At the HSE06 hybrid DFT level, arsenic replacing oxygen in rhombohedral barium metatitanate (remark: a charge may not be stable; not checked against measurements) shows an E_ZPL (hole capture, initial charge -1) of 2.91 eV, a lattice reorganization energy λ (h⁺ capture, initial q = -1) of 0.72 eV, a mean energy of the phonons coupled to hole capture by a centre of charge -1 of 66 meV, a Huang–Rhys factor S (lower bound, hole capture, q = -1) of 10.9, a classical barrier ΔEb for non-radiative hole capture in the -1 charge state of 1.68 eV and a photoluminescence peak energy for radiative recombination of a valence-band hole with the defect in charge state -1 of 2.19 eV.